First-principles data

When the (110) facet of cubic BSb (7.5 Å thick film) is calculated with HSEsol, the electron affinity is 4.4 eV.